Computed values

Formula  Functional  Defect formation energy relative to the atom in c-Si [eV]
Si hop along Si⁰–Si³⁺–O at a rough SiO2/Si(001) interface (entry 25, d(Si–Si) = 2.37 Å, ∠Si–O–Si = 141°)  HSE06 (CP2K, on relaxed structures, auxiliary basis: admm-tz2p)  3.53